Computed values

Calculations on KFe(CN)3 (Fm-3m, No. 225) with DFT-HSE06 yield a calculated band gap of 4.5 eV.